Calculations on rhombohedral GaScO3 [R3c] with PBEsol yield a ΔHf of -2.76 eV atom⁻¹. Calculations on Ga4TeSe3 [P63mc] with r2SCAN+D3(BJ) yield a ΔHf of -0.59 eV atom⁻¹.